DFT results

At the r2SCAN level, Ba3ScTi2O9 in P-3m1 shows a unit-cell edge length a of 5.736 Å and a lattice parameter c of 7.038 Å.
At the r2SCAN level, monoclinic AlAu2Ca2 in C2/c shows a unit-cell edge length a of 10.37 Å, a b-axis lattice constant of 5.848 Å, a lattice parameter c of 7.904 Å, a mass per unit volume of 7.127 g/cm^3, a mean distance to the closest neighbouring atom of 2.805 Å and an angle between the a and c axes of the conventional cell of 103.1 °.
At the HSE06 level, Sc replacing In in monoclinic TaInO4 (site fraction 1/4) shows a unit-cell edge length a of 4.834 Å, a b-axis lattice constant of 5.777 Å, a lattice parameter c of 5.155 Å, a mean distance between the dopant and its 6 nearest neighbours of 2.135 Å and a ΔV_atom/V_atom of -0.842 %.
According to PBEsol, Au replacing Ni (next to 4 Fe, 4 Ni and 4 Pt) in tetragonal Ni5Pt2Fe2Mn in P4/mmm (20% Au-doped) has a unit-cell edge length a of 2.662 Å, a lattice parameter c of 17.68 Å, a mean distance between the dopant and its 12 nearest neighbours of 2.761 Å and a ΔV_atom/V_atom of 5.666 %.
At the r2SCAN level, Pt replacing Ir in tetragonal Ir2MoMg in P4/mmm (site fraction 1/16) shows a unit-cell edge length a of 2.857 Å, a lattice parameter c of 7.312 Å, a mean distance between the dopant and its 12 nearest neighbours of 2.783 Å and a ΔV_atom/V_atom of 0.207 %.
According to r2SCAN+D3(BJ), tetragonal Y2O2BrI in P4mm has a unit-cell edge length a of 3.877 Å and a lattice parameter c of 8.761 Å.
At the r2SCAN level, P replacing Te (site 2 of 2) in monoclinic Ga2Ag2SeTe3 in C2 (site fraction 1/12) shows a unit-cell edge length a of 13.20 Å, a b-axis lattice constant of 6.240 Å, a lattice parameter c of 6.220 Å, a mean distance between the dopant and its 4 nearest neighbours of 2.376 Å and a ΔV_atom/V_atom of -2.466 %.
According to PBEsol, La replacing Sr in orthorhombic MgSrH4 in Cmc21 (site fraction 1/8) has a unit-cell edge length a of 3.900 Å, a b-axis lattice constant of 13.10 Å, a lattice parameter c of 5.610 Å, a mean distance between the dopant and its 10 nearest neighbours of 2.441 Å and a ΔV_atom/V_atom of -0.841 %.
At the PBEsol level, a slab model of the (110) surface of MnInI3 (thickness ≈ 8 Å, indices referred to the ordered cell) (remark: not the ground state) shows a unit-cell edge length a of 5.351 Å, a b-axis lattice constant of 8.566 Å, a mean distance to the closest neighbouring atom of 2.775 Å and a vertical height h between the lowest and highest atoms of 6.928 Å.
At the r2SCAN level, Al replacing Ru in B2 RuTi (site fraction 1/16) shows a unit-cell edge length a of 3.072 Å, a mean distance between the dopant and its 8 nearest neighbours of 2.705 Å and a ΔV_atom/V_atom of 0.525 %.
At the HSE06 level, Bi replacing Te in orthorhombic CsTe in Pbam (site fraction 1/16) shows a unit-cell edge length a of 6.394 Å, a b-axis lattice constant of 11.87 Å, a lattice parameter c of 5.089 Å, a mean dopant–nearest-neighbour distance of 2.824 Å and a ΔV_atom/V_atom of 3.388 %.
At the r2SCAN level, triclinic Hf3Te in P1 shows a unit-cell edge length a of 5.595 Å, a b-axis lattice constant of 8.410 Å and a lattice parameter c of 8.410 Å.
According to r2SCAN, ZnCdTe2 in P3m1 has a unit-cell edge length a of 4.460 Å and a lattice parameter c of 22.20 Å.
According to r2SCAN, orthorhombic ordered In0.2Al0.8N in Imm2 has a unit-cell edge length a of 3.163 Å, a b-axis lattice constant of 15.95 Å and a lattice parameter c of 4.481 Å.
At the r2SCAN level, Pb substituting for Ag (site 6 of 7) in Pd5Ag7Sn3Sb in Pm (1 in 14) shows a unit-cell edge length a of 5.976 Å, a b-axis lattice constant of 4.717 Å, a lattice parameter c of 10.23 Å, a mean distance between the dopant and its 12 nearest neighbours of 3.028 Å and a ΔV_atom/V_atom of 2.360 %.
Experiment gives Cu2SiTe3 (cubic or tetragonal) a density of 5.47 g/cm³ (300 K). At the PBEsol level, monoclinic Cu2SiTe3 in Cc shows a unit-cell edge length a of 7.169 Å, a b-axis lattice constant of 12.48 Å, a lattice parameter c of 7.198 Å, a mass per unit volume of 5.869 g/cm^3, a mean distance to the closest neighbouring atom of 2.525 Å and an angle between the a and c axes of the conventional cell of 109.1 °.